Relaxed structures from a DFT study of these cases:
- C on O's site with added F near the interface of amorphous HfO2 on amorphous InGaZnO4
- C on O's site near the interface of amorphous HfO2 on amorphous InGaZnO4

They can include metastable forms and reference structures, such as a clean host or a free molecule. Learned potentials proposed many of the starting structures, and made any amorphous part.

A periodic cell (CGa20Hf40In20O159Zn20, charge +4), relaxed in r2SCAN:
260
Lattice="11 0 0 0 11 0 0 0 26.3517" pbc="T T T"
O 7.846 1.141 0.052
O 5.954 8.485 0.125
In 1.657 9.469 0.141
O 5.206 0.128 0.412
O 3.359 8.335 0.541
Ga 0.793 4.436 0.564
O 10.281 5.703 0.736
In 9.593 2.142 0.833
Zn 5.168 2.049 0.962
O 0.096 8.074 1.078
O 4.279 4.993 1.351
O 7.626 9.817 1.519
O 7.203 5.663 1.556
Zn 6.931 7.704 1.67
O 0.706 2.854 1.815
O 1.668 5.508 1.833
In 4.766 9.669 1.796
In 9.694 9.687 1.799
O 0.734 10.389 1.797
Zn 7.21 0.67 2.029
In 1.918 1.11 1.964
In 3.43 6.8 2.018
Ga 8.985 5.602 2.091
O 3.702 2.159 2.288
Zn 5.915 4.408 2.295
O 6.496 2.544 2.376
Ga 0.519 6.865 2.417
O 8.745 7.514 2.408
O 9.225 3.769 2.461
Zn 3.059 3.969 2.502
O 9.186 0.971 2.649
O 5.146 7.803 2.773
O 3.172 10.493 2.86
O 1.907 7.847 3.11
O 5.846 10.899 3.358
Ga 1.554 9.659 3.548
Zn 8.04 2.655 3.559
In 0.091 3.846 3.612
O 10.386 5.958 3.623
Zn 4.288 1.015 3.846
O 10.384 9.392 3.884
O 1.185 0.608 4.105
O 5.648 5.093 4.067
O 2.069 3.923 4.161
In 9.18 7.771 4.456
In 10.158 0.483 4.606
In 5.529 7.106 4.721
O 7.181 8.441 4.725
Ga 6.791 10.219 4.755
O 10.271 2.683 5.104
O 3.484 6.398 5.156
O 8.181 0.363 5.284
O 7.58 3.232 5.354
O 2.071 9.317 5.365
O 3.781 1.465 5.628
Ga 6.212 4.381 5.634
In 2.914 4.482 5.88
In 2.058 0.392 6.069
Ga 2.824 7.82 6.087
O 6.782 6.071 6.309
Ga 9.132 3.256 6.377
O 5.975 10.68 6.355
O 9.591 7.485 6.472
O 0.038 10.759 6.551
O 4.758 4.081 6.722
O 4.643 8.137 6.702
Zn 0.172 8.698 6.902
Ga 7.533 0.643 7.041
O 1.655 2.471 7.072
Zn 4.618 2.161 7.197
Ga 8.391 6.392 7.332
O 1.607 7.429 7.374
Ga 4.782 9.838 7.443
O 8.813 4.607 7.622
O 9.09 1.913 7.661
O 1.547 4.543 7.675
Zn 5.455 6.626 7.702
O 3.075 10.457 7.745
O 6.475 1.943 7.857
C 1.166 3.298 7.876
O 8.404 10.357 8.093
In 10.264 0.225 8.412
O 7.342 7.115 8.704
Zn 1.365 6.237 8.834
O 0.413 9.422 8.864
O 5.647 10.094 9.038
In 7.914 3.138 9.08
O 4.155 2.485 9.195
O 4.755 5.878 9.24
Ga 2.256 9.775 9.284
In 7.488 9.083 9.38
Zn 5.723 1.057 9.541
O 10.464 6.73 9.522
Zn 0.124 2.84 9.558
Ga 4.637 4.148 9.776
O 3.517 8.599 9.965
O 1.977 0.232 10.305
O 10.244 1.05 10.322
O 6.484 4.19 10.306
Ga 10.739 8.413 10.27
O 9.51 3.772 10.39
O 7.353 1.623 10.472
O 2.248 5.904 10.514
In 6.377 6.423 10.627
Ga 9.724 5.611 10.772
O 9.121 9.191 10.792
O 1.431 2.85 10.942
Ga 4.796 9.643 10.948
In 3.24 1.68 11.109
O 6.363 8.564 11.095
O 4.917 0.461 11.218
O 1.243 8.409 11.324
Ga 2.938 7.439 11.423
In 8.63 0.41 11.555
O 3.839 3.872 11.55
Ga 1.813 4.495 11.625
O 8.245 6.265 11.608
Zn 0.693 0.468 11.676
Zn 6.79 2.972 11.932
O 0.006 5.113 12.026
O 4.658 6.602 11.978
In 9.928 3.228 12.552
O 3.924 9.07 12.571
O 10.788 10.042 12.723
In 8.624 8.502 12.844
Ga 4.502 5.014 12.854
O 8.207 2.075 12.965
O 2.786 0.969 13.131
O 0.118 1.704 13.198
O 6.174 4.299 13.221
Ga 0.861 8.545 13.16
O 7.922 10.478 13.242
O 2.054 6.871 13.323
Zn 5.45 8.054 13.32
O 1.754 4.101 13.485
O 10.381 7.454 13.453
Zn 7.707 5.67 13.634
O 7.17 7.498 13.797
O 9.448 4.641 14.009
Zn 3.372 10.298 14.032
Hf 0.277 5.719 14.117
Zn 10.617 0.059 14.262
Hf 1.876 2.281 14.345
O 4.183 5.475 14.614
Hf 7.703 0.965 14.816
O 1.787 8.953 14.753
O 5.973 2.256 15.174
Hf 2.989 7.182 15.207
O 4.724 8.178 15.173
Hf 5.527 4.192 15.451
O 9.292 0.056 15.607
O 1.006 0.426 15.616
O 7.218 5.207 15.613
O 8.838 2.499 15.745
O 3.368 2.792 15.707
O 0.624 2.917 15.783
O 1.665 5.688 15.772
O 10.22 6.092 15.871
O 3.784 10.655 15.887
O 6.404 10.855 15.881
Hf 9.048 4.462 16.187
Hf 4.747 1.247 16.515
Hf 5.739 9.093 16.68
Hf 10.408 1.462 16.757
Hf 1.194 9.729 16.768
O 7.427 8.098 16.929
O 2.338 7.882 17.07
O 10.728 8.281 17.147
Hf 1.917 3.465 17.349
O 5.359 4.411 17.39
Hf 0.566 6.436 17.413
O 10.816 4.279 17.558
O 4.979 7.463 17.849
O 10.555 10.679 17.871
O 8.223 4.745 17.979
O 5.952 1.563 18.075
Hf 8.967 8.809 18.123
O 3.502 2.325 18.194
Hf 6.664 6.207 18.151
O 2.352 10.31 18.223
O 1.051 1.952 18.31
O 9.317 2.027 18.349
O 2.068 5.213 18.49
O 5.103 9.99 18.474
O 7.964 10.46 18.614
Hf 3.515 8.549 18.952
Hf 5.222 3.289 19.149
O 8.056 7.274 19.204
Hf 9.784 3.871 19.29
O 10.562 6.134 19.268
Hf 9.602 0.474 19.646
Hf 2.552 0.894 19.568
O 1.632 7.833 19.64
Hf 6.296 0.291 19.725
O 5.813 5.408 19.744
O 9.947 8.894 19.968
O 6.834 2.634 20.181
O 4.545 1.349 20.313
Hf 1.356 5.812 20.344
O 0.49 0.227 20.537
O 8.622 4.886 20.547
O 0.44 4.051 20.63
O 4.225 7.682 20.624
O 2.945 10.011 20.553
O 9.68 2.27 20.747
O 4.093 3.923 20.722
Hf 9.242 6.81 20.869
O 8.047 0.261 20.956
Hf 0.756 9.174 21
O 2.246 2.051 21.247
O 5.938 9.969 21.41
Hf 4.633 5.801 21.522
Hf 7.506 3.655 21.738
O 0.15 7.048 21.727
Hf 0.373 2.259 21.811
O 7.877 7.901 21.897
O 2.526 5.985 21.972
Hf 4.082 2.404 22.217
Hf 4.116 9.347 22.166
O 6.424 5.285 22.346
Hf 7.817 9.882 22.405
O 10.009 9.617 22.517
O 2.044 8.724 22.558
O 4 0.344 22.762
O 6.107 2.518 22.847
O 8.88 5.701 22.864
O 5.02 7.458 23.059
O 8.695 2.901 23.192
O 4.094 4.352 23.157
O 0.6 0.863 23.405
O 0.402 3.448 23.441
Hf 1.54 6.996 23.434
Hf 7.19 6.823 23.492
O 8.468 0.165 24.002
O 7.056 8.843 24.107
O 3.193 2.219 24.196
Hf 9.704 4.417 24.212
Hf 10.358 10.48 24.303
O 3.886 9.447 24.403
O 6.102 0.36 24.496
Hf 7.247 2.077 24.534
O 0.049 6.083 24.524
Hf 4.121 0.421 24.795
O 2.963 6.443 24.834
O 0.578 8.7 24.829
Hf 1.188 2.114 24.956
Hf 4.016 4.356 25.075
O 5.606 5.884 25.107
Hf 4.556 7.692 25.123
O 8.342 6.582 25.229
O 8.168 3.737 25.466
O 5.458 2.959 25.619
O 10.678 3.383 25.827
Hf 10.105 7.373 25.767
O 9.246 9.334 25.838
Hf 7.217 10.104 25.762
O 10.793 0.824 25.874
O 2.214 3.796 25.905
O 2.403 0.501 26.087
Zn 7.084 5.153 26.077

A periodic cell (CGa20Hf40In20O159Zn20, charge +4), relaxed in r2SCAN:
260
Lattice="11 0 0 0 11 0 0 0 26.3517" pbc="T T T"
O 7.849 1.171 0.056
O 5.969 8.5 0.122
In 1.653 9.473 0.146
O 5.222 0.131 0.406
Ga 0.775 4.489 0.511
O 3.366 8.36 0.549
O 10.256 5.729 0.732
In 9.606 2.169 0.827
Zn 5.208 2.056 0.927
O 0.065 8.1 1.087
O 4.311 5.052 1.277
O 7.219 5.686 1.534
O 7.632 9.841 1.525
O 1.676 5.587 1.73
Zn 6.935 7.721 1.665
O 0.697 2.87 1.771
In 4.754 9.701 1.803
In 9.691 9.708 1.811
O 0.733 10.402 1.802
In 1.908 1.122 1.948
Zn 7.215 0.695 2.026
In 3.438 6.828 2.035
Ga 8.986 5.627 2.111
O 3.708 2.155 2.208
Zn 3.042 3.966 2.284
Zn 5.914 4.445 2.268
O 6.483 2.578 2.377
Ga 0.521 6.886 2.41
O 9.236 3.791 2.461
O 8.727 7.529 2.458
O 9.184 1.01 2.666
O 5.155 7.843 2.767
O 3.166 10.515 2.891
O 1.899 7.876 3.115
O 5.834 10.954 3.354
Zn 8.042 2.673 3.535
In 0.115 3.857 3.589
O 10.409 5.971 3.62
Ga 1.536 9.679 3.562
Zn 4.275 1.081 3.814
O 10.38 9.432 3.901
O 2.128 3.97 3.965
O 5.714 5.168 4.032
O 1.175 0.629 4.104
In 9.18 7.81 4.486
In 10.149 0.522 4.631
In 5.553 7.169 4.715
O 7.184 8.515 4.747
Ga 6.774 10.283 4.757
O 3.507 6.451 5.087
O 10.382 2.725 5.155
O 8.162 0.419 5.288
O 7.663 3.291 5.326
O 2.027 9.325 5.405
O 3.71 1.616 5.576
Ga 6.315 4.46 5.587
In 3.006 4.48 5.691
In 2.055 0.431 6.049
Ga 2.819 7.814 6.087
O 6.842 6.144 6.285
O 5.927 10.752 6.348
Ga 9.195 3.307 6.383
O 9.621 7.536 6.492
O 4.846 4.155 6.639
O 0.036 10.826 6.587
O 4.632 8.154 6.711
Zn 0.21 8.76 6.913
Ga 7.528 0.685 7.049
Zn 4.699 2.24 7.084
C 1.615 3.651 7.276
O 1.548 2.334 7.381
Ga 8.434 6.429 7.355
O 1.609 7.404 7.382
Ga 4.777 9.855 7.447
O 9.056 1.945 7.635
O 8.824 4.639 7.629
Zn 5.471 6.596 7.673
O 3.071 10.512 7.763
O 6.446 1.972 7.867
O 8.399 10.393 8.086
O 1.058 4.312 8.173
In 10.243 0.331 8.447
O 7.338 7.124 8.703
Zn 1.293 6.204 8.827
O 0.445 9.48 8.886
O 5.631 10.115 9.048
O 4.011 2.54 9.112
In 7.949 3.154 9.083
Zn 2.017 2.005 9.228
O 4.717 5.911 9.219
Ga 2.279 9.756 9.305
In 7.489 9.097 9.358
Zn 5.663 1.087 9.516
O 10.434 6.738 9.52
Ga 4.561 4.182 9.778
O 3.535 8.597 10.004
O 2.119 0.308 10.294
O 6.401 4.201 10.253
Ga 10.737 8.427 10.255
O 10.159 0.954 10.397
O 7.301 1.635 10.431
O 2.28 5.772 10.464
O 9.179 3.859 10.599
In 6.374 6.419 10.61
Ga 9.688 5.619 10.782
O 9.115 9.162 10.773
O 1.574 2.702 10.949
Ga 4.819 9.625 10.988
O 6.381 8.563 11.086
O 4.984 0.459 11.245
O 1.274 8.331 11.268
Ga 2.926 7.319 11.366
In 8.521 0.382 11.528
Zn 0.649 0.529 11.596
In 3.401 1.665 11.58
O 3.893 3.829 11.607
Ga 1.75 4.401 11.599
O 8.243 6.382 11.63
Zn 6.849 3.055 11.869
O 0.009 5.081 11.981
O 4.652 6.598 11.969
In 9.861 3.176 12.477
O 4.003 9.128 12.634
O 10.929 10.02 12.669
In 8.59 8.414 12.771
Ga 4.544 5.021 12.876
O 8.107 2.026 12.977
Ga 0.902 8.499 13.124
O 0.03 1.659 13.175
O 6.239 4.346 13.213
O 7.925 10.407 13.219
O 2.099 6.825 13.284
O 2.811 0.925 13.385
O 10.401 7.423 13.41
Zn 5.472 8.074 13.363
O 1.683 4.018 13.477
Zn 7.767 5.679 13.668
O 7.164 7.487 13.861
O 9.472 4.581 13.997
Hf 0.282 5.682 14.089
Zn 3.402 10.191 14.16
Zn 10.454 10.95 14.187
Hf 1.671 2.218 14.431
O 4.229 5.439 14.645
O 1.8 8.88 14.747
Hf 7.571 0.94 14.773
O 5.813 2.244 15.137
Hf 3.01 7.139 15.209
O 4.711 8.211 15.218
Hf 5.646 4.209 15.451
O 0.86 0.403 15.57
O 7.328 5.188 15.637
O 9.153 10.982 15.563
O 8.659 2.427 15.757
O 3.123 2.704 15.799
O 0.364 2.924 15.81
O 1.676 5.67 15.754
O 6.196 10.826 15.784
O 10.248 6.056 15.858
O 3.506 10.655 16.032
Hf 9.157 4.369 16.189
Hf 4.606 1.232 16.516
Hf 10.256 1.345 16.708
Hf 5.809 9.039 16.729
Hf 1.284 9.74 16.735
O 7.502 8.084 16.92
O 2.396 7.858 17.076
O 10.796 8.285 17.125
Hf 1.838 3.424 17.391
O 5.394 4.377 17.38
Hf 0.6 6.436 17.41
O 10.868 4.331 17.619
O 5.049 7.422 17.866
O 10.511 10.637 17.856
O 5.876 1.523 18.031
O 8.291 4.716 17.969
Hf 9.032 8.814 18.116
O 3.463 2.33 18.249
Hf 6.737 6.167 18.175
O 1.017 1.895 18.33
O 9.319 2.034 18.338
O 2.3 10.265 18.308
O 2.103 5.204 18.502
O 5.114 9.949 18.488
O 7.966 10.447 18.59
Hf 3.548 8.522 18.959
Hf 5.205 3.264 19.133
O 8.099 7.265 19.205
Hf 9.802 3.869 19.305
O 10.592 6.159 19.291
Hf 9.623 0.47 19.647
Hf 2.537 0.878 19.595
Hf 6.299 0.287 19.713
O 1.669 7.814 19.653
O 5.866 5.356 19.752
O 9.979 8.906 19.974
O 6.836 2.586 20.132
O 4.548 1.333 20.323
Hf 1.383 5.804 20.344
O 0.502 0.221 20.555
O 0.456 4.047 20.639
O 8.645 4.884 20.567
O 4.258 7.656 20.625
O 2.964 9.989 20.579
O 9.692 2.261 20.738
O 4.112 3.916 20.73
O 8.062 0.256 20.935
Hf 9.27 6.822 20.887
Hf 0.803 9.16 20.995
O 2.25 2.049 21.264
O 5.948 9.982 21.403
Hf 4.657 5.786 21.531
Hf 7.482 3.635 21.688
O 0.182 7.066 21.739
Hf 0.377 2.259 21.817
O 7.871 7.92 21.874
O 2.547 5.979 21.982
Hf 4.087 2.398 22.223
Hf 4.142 9.344 22.176
O 6.457 5.282 22.351
Hf 7.833 9.893 22.399
O 9.999 9.621 22.534
O 2.068 8.723 22.576
O 4.008 0.341 22.768
O 6.116 2.505 22.823
O 8.929 5.779 22.863
O 8.696 2.938 23.146
O 5.039 7.462 23.063
O 4.119 4.352 23.163
O 0.605 0.873 23.414
O 0.417 3.459 23.435
Hf 1.559 6.995 23.437
Hf 7.204 6.845 23.482
O 8.475 0.204 23.996
O 7.069 8.868 24.099
O 3.199 2.218 24.201
Hf 9.714 4.437 24.178
Hf 10.358 10.494 24.307
O 3.909 9.446 24.405
O 6.107 0.383 24.5
Hf 7.263 2.091 24.513
O 0.077 6.083 24.549
Hf 4.123 0.42 24.796
O 2.984 6.445 24.842
O 0.581 8.712 24.833
Hf 1.197 2.126 24.959
Hf 4.037 4.381 25.083
O 5.631 5.9 25.092
Hf 4.572 7.697 25.133
O 8.344 6.612 25.222
O 8.184 3.755 25.431
O 5.485 2.985 25.602
O 10.678 3.41 25.801
Hf 10.105 7.391 25.759
O 9.245 9.358 25.836
Hf 7.218 10.123 25.762
O 10.797 0.846 25.881
O 2.233 3.801 25.921
O 2.404 0.496 26.085
Zn 7.109 5.168 26.061

A periodic cell (CGa20Hf40In20O159Zn20, charge +4), relaxed in r2SCAN:
260
Lattice="11 0 0 0 11 0 0 0 26.3517" pbc="T T T"
O 7.787 1.096 0.058
O 5.975 8.435 0.127
In 1.677 9.393 0.153
O 5.198 0.072 0.399
Ga 0.807 4.48 0.538
O 3.379 8.282 0.6
O 10.261 5.711 0.746
In 9.497 2.179 0.776
Zn 5.294 1.998 0.964
O 0.02 8.091 1.1
O 4.31 4.995 1.396
O 7.629 9.77 1.534
O 7.215 5.587 1.616
O 1.682 5.6 1.744
Zn 6.985 7.667 1.669
O 0.955 2.938 1.833
In 4.788 9.641 1.818
In 9.701 9.72 1.831
O 0.777 10.362 1.791
In 1.971 1.064 1.928
Zn 7.266 0.638 2.078
Ga 9.008 5.548 2.145
O 3.784 2.09 2.237
In 3.454 6.772 2.181
Zn 2.971 3.862 2.261
O 6.616 2.53 2.412
O 9.339 3.708 2.422
Zn 5.895 4.356 2.381
Ga 0.491 6.865 2.41
O 8.732 7.431 2.538
O 9.259 0.895 2.58
O 5.241 7.783 2.766
O 3.211 10.446 2.937
O 1.862 7.859 3.121
O 5.848 10.927 3.361
Ga 1.525 9.649 3.539
Zn 8.18 2.649 3.622
In 0.219 3.838 3.639
O 10.439 5.902 3.648
Zn 4.301 1.043 3.846
O 10.391 9.391 3.921
O 1.228 0.586 4.071
O 2.224 3.986 4.069
O 5.56 4.916 4.216
In 10.194 0.479 4.613
In 9.213 7.738 4.572
In 5.709 7.13 4.693
O 7.272 8.552 4.738
Ga 6.821 10.291 4.756
O 3.609 6.566 4.854
O 10.329 2.59 4.991
O 8.193 0.453 5.253
O 7.918 3.35 5.392
In 3.566 4.517 5.421
O 1.954 9.278 5.415
O 3.691 1.703 5.605
Ga 6.584 4.473 5.72
In 2.113 0.385 5.994
Ga 2.942 7.828 5.979
O 6.987 6.222 6.167
O 5.95 10.802 6.319
Ga 9.508 3.34 6.481
O 9.784 7.554 6.569
O 4.738 8.133 6.648
O 0.133 10.964 6.608
O 5.098 4.144 6.777
Zn 0.384 8.702 6.87
Ga 7.598 0.725 7.021
O 0.328 4.018 6.982
Zn 4.72 2.233 7.135
O 2.438 4.422 7.444
O 1.899 7.457 7.415
Ga 4.847 9.825 7.39
C 1.379 3.678 7.561
Zn 5.713 6.571 7.612
O 9.115 1.946 7.661
O 8.754 4.641 7.695
O 3.14 10.492 7.671
Ga 8.911 6.474 7.791
O 6.485 1.934 7.899
O 8.414 10.395 8.069
In 10.267 0.307 8.467
Zn 2.635 6.314 8.691
O 7.343 7.114 8.717
O 0.424 9.42 8.808
Zn 1.798 2.296 8.976
O 4.586 5.904 9.018
O 5.642 10.059 9.017
O 4 2.481 9.104
In 7.948 3.146 9.077
Ga 2.248 9.829 9.187
O 10.069 6.744 9.399
In 7.501 9.104 9.358
Zn 5.679 1.032 9.503
Ga 4.596 4.149 9.656
O 1.941 0.467 10.014
O 3.42 8.627 9.955
O 6.39 4.298 10.167
Ga 10.691 8.357 10.154
O 10.077 0.99 10.394
O 7.223 1.688 10.502
O 2.275 5.926 10.526
In 6.343 6.44 10.612
O 9.119 3.856 10.652
O 1.502 2.826 10.809
Ga 9.599 5.618 10.804
O 9.107 9.162 10.775
Ga 4.761 9.589 10.918
O 6.339 8.57 11.083
O 4.856 0.403 11.155
In 3.309 1.701 11.327
O 1.128 8.343 11.275
Zn 0.62 0.616 11.519
O 3.888 3.839 11.474
Ga 1.716 4.492 11.518
Ga 2.848 7.471 11.506
In 8.492 0.402 11.56
O 8.177 6.385 11.685
Zn 6.832 3.075 11.884
O 4.631 6.601 11.923
O 10.98 5.167 11.961
In 9.867 3.205 12.506
O 3.849 9.049 12.544
O 10.915 10.162 12.659
Ga 4.457 5.007 12.802
In 8.514 8.444 12.784
O 8.161 2.042 12.997
Ga 0.793 8.6 13.127
O 2.851 0.976 13.239
O 0.181 1.793 13.158
O 6.143 4.319 13.185
O 7.871 10.429 13.24
O 2.012 6.917 13.295
Zn 5.385 8.028 13.326
O 1.785 4.131 13.385
O 10.327 7.509 13.463
Zn 7.642 5.69 13.663
O 7.092 7.518 13.873
O 9.428 4.642 13.974
Hf 0.211 5.758 14.072
Zn 3.325 10.243 14.101
Zn 10.661 0.126 14.21
Hf 1.873 2.361 14.335
O 4.154 5.499 14.564
Hf 7.695 0.954 14.81
O 1.74 8.956 14.751
O 5.962 2.258 15.168
Hf 2.933 7.184 15.196
O 4.649 8.213 15.162
Hf 5.458 4.182 15.436
O 9.321 0.068 15.548
O 0.999 0.423 15.638
O 7.17 5.183 15.602
O 8.832 2.494 15.748
O 3.383 2.85 15.706
O 1.603 5.693 15.715
O 0.641 2.91 15.787
O 10.168 6.092 15.848
O 3.791 10.645 15.933
O 6.399 10.851 15.896
Hf 9.004 4.459 16.171
Hf 4.749 1.252 16.517
Hf 5.695 9.096 16.679
Hf 10.396 1.456 16.751
Hf 1.138 9.716 16.777
O 7.378 8.084 16.95
O 2.281 7.86 17.063
O 10.678 8.261 17.159
Hf 1.907 3.447 17.369
O 5.329 4.396 17.38
Hf 0.521 6.415 17.39
O 10.781 4.266 17.536
O 4.929 7.447 17.83
O 10.516 10.671 17.867
O 8.194 4.743 17.968
O 5.936 1.544 18.083
Hf 6.63 6.201 18.14
Hf 8.925 8.785 18.142
O 3.487 2.298 18.189
O 2.309 10.282 18.233
O 1.03 1.944 18.325
O 9.3 2.017 18.351
O 2.038 5.206 18.471
O 5.082 9.965 18.492
O 7.939 10.448 18.625
Hf 3.482 8.53 18.956
Hf 5.208 3.276 19.149
O 8.02 7.252 19.216
Hf 9.764 3.861 19.281
O 10.537 6.114 19.261
Hf 9.574 0.469 19.648
Hf 2.533 0.867 19.575
Hf 6.273 0.265 19.738
O 5.779 5.395 19.733
O 1.608 7.819 19.654
O 9.92 8.869 19.98
O 6.814 2.62 20.184
O 4.524 1.324 20.318
Hf 1.332 5.803 20.339
O 0.461 0.212 20.541
O 8.599 4.869 20.541
O 0.424 4.033 20.619
O 4.205 7.663 20.627
O 2.926 9.992 20.562
O 4.075 3.896 20.72
O 9.649 2.266 20.761
Hf 9.22 6.788 20.874
O 8.028 0.243 20.966
Hf 0.727 9.158 21.016
O 2.225 2.027 21.253
O 5.923 9.943 21.421
Hf 4.617 5.777 21.521
Hf 7.502 3.632 21.741
O 0.13 7.02 21.731
Hf 0.352 2.248 21.816
O 7.865 7.875 21.909
O 2.507 5.957 21.967
Hf 4.068 2.372 22.218
Hf 4.1 9.31 22.174
O 6.413 5.259 22.337
Hf 7.806 9.856 22.414
O 10.006 9.598 22.533
O 2.027 8.696 22.564
O 3.976 0.306 22.768
O 6.094 2.487 22.843
O 8.865 5.668 22.87
O 4.085 4.325 23.149
O 5.009 7.426 23.071
O 8.669 2.898 23.222
O 0.59 0.855 23.417
Hf 1.531 6.966 23.439
O 0.376 3.435 23.452
Hf 7.17 6.79 23.505
O 8.459 0.155 23.999
O 7.053 8.813 24.109
O 3.198 2.191 24.207
Hf 9.687 4.407 24.241
Hf 10.346 10.471 24.321
O 3.869 9.4 24.424
O 6.087 0.323 24.481
Hf 7.225 2.038 24.53
O 0.041 6.065 24.541
Hf 4.105 0.38 24.799
O 2.96 6.413 24.828
O 0.572 8.679 24.846
Hf 1.181 2.104 24.967
Hf 4.03 4.332 25.064
O 5.623 5.849 25.108
O 8.334 6.518 25.237
Hf 4.547 7.653 25.158
O 8.197 3.664 25.543
O 5.482 2.942 25.623
Hf 10.079 7.363 25.773
O 9.224 9.317 25.824
Hf 7.195 10.067 25.772
O 10.754 0.845 25.88
O 10.706 3.388 25.856
O 2.232 3.801 25.887
O 2.381 0.461 26.081
Zn 7.074 5.093 26.127
